According to r²SCAN + T-matrix and Boltzmann transport, an arsenic dopant on an oxygen site in monoclinic HfO2 (No. 14) (O site with CN = 3, charge q = +5, As off-site after optimization, akin to a close interstitial–vacancy pair, carrier scattering excluded, defect conc. 1E20/cm³, temperature 300 K, RTA solution) (remark: this method missed its lab check on dopants that give free carriers; the defect's scattering is probably a little low; the host's anharmonic force constants fit less well than usual) has a frequency up to which the spectral thermal conductivity integrates to 50% of κ_lat of 2.0 THz and a MFP at the 50% point of the phonon thermal conductivity accumulation function of 25 nm.
At the r2SCAN level, GaP (F-43m) with Be on 6.25% of the Ga sites (1.5×10²¹ cm⁻³) (periodic array of neutral dopants, at the undoped r2SCAN lattice, no spin-orbit coupling) (remark: not checked against measurements) shows a ratio of free-hole concentration to dopant concentration of 1.
According to harmonic transition-state theory on rev-vdW-DF2, the reaction cyclo[CH(SiI3)CHCHCHCH]* → (Cp)* + SiI3* on Si/Ti-terminated C54-TiSi2(131) (axes a < b < c) (remark: this method missed its lab check on barriers; it probably has a faster way to split) has a log10 k_fwd (s⁻¹) at 200 °C of 11.8, a log10 k_fwd (s⁻¹) at 300 °C of 12.0, a log10 k_fwd (s⁻¹) at 400 °C of 12.2, a log10(k_rev/s⁻¹) at 300 °C, per site at unit coverages of -10.3 and a log10 of the reactive sticking probability at 300 °C of 0.0.
At the HSE06 level, Co_int inside the layer in free-standing InSe monolayer (remark: may be a broken-symmetry spin state; such sites, shapes and spins missed their lab check) shows a total magnetic moment (spin only) in charge state -1 of 0.0 Bohr magnetons.
At the RPBE//r²SCAN+rVV10 level, the reaction Ga* + 3 F* + 2 iPrOH(g) → Ga vacancy + GaF(OiPr)2(g) + 2 HF(g) at a top Ga atom (originally bonded to 5 F) on GaF3(01-12) (5-fold-coordinated site) (surface area of 2.01 nm² per cell) (remark: r2SCAN+rVV10 missed its lab check on which materials etch) shows a total reaction energy per atom removed of 2.88 eV.
According to DD-PBE0 on HSE06 geometries, N on O's site next to N on O's site in cubic Y2O3 (Ia-3) (charge +3, spin 1/2, about C1 symmetry, nucleus: O with 4 Y at 2.27 to 2.33 Å, 2.96 Å from the atom with the most spin) has an a_iso(¹⁷O) of -2.08 MHz, a ¹⁷O anisotropic HFCC A_aniso (A∥ = A_iso + 2A_aniso) of -1.30 MHz, a ¹⁷O CQ of 1.05 MHz and a spin density integrated over the atom's Voronoi cell of 0.007 electrons.
According to PBE0-D3(BJ)/SMD//B3LYP-D4, the attack of HF2⁻, accompanied by NH4⁺, that cleaves the Ge–Si bond of GeH(OH)2-SiH3 (a molecular model of SiGe) in water (associative route in 1 M pre-associated etchant with 3 extra explicit solvent waters) (remark: this method missed its lab check; no saddle was found, so a constrained structure stands in for it) has a free energy of the Ge–F bond-forming transition state TS1 relative to the isolated reactants at 25 °C of 51.3 kJ/mol.
According to ωB97M-V/SMD//B3LYP-D4, the aqueous cleavage of the Ga-As bond of Ga(OH)2(H2O)-AsH2 (a cluster model of GaAs) by HF (6 further explicit waters, etchant at 1 mol/L, a path on which the metal first binds the new group) (remark: this method missed its lab check; the metal has fewer neighbors than in many solids, so may react far more easily than its film; the metal may hold too few waters; ωB97M-V's barriers on metals are below measured ones) has an overall free-energy barrier ΔG‡ (25 °C, largest climb from the reactants or any earlier minimum) of 74.5 kJ/mol and a log10(k_Eyring/s⁻¹) per bond at 25 °C with 1 mol/L etchant of -0.3.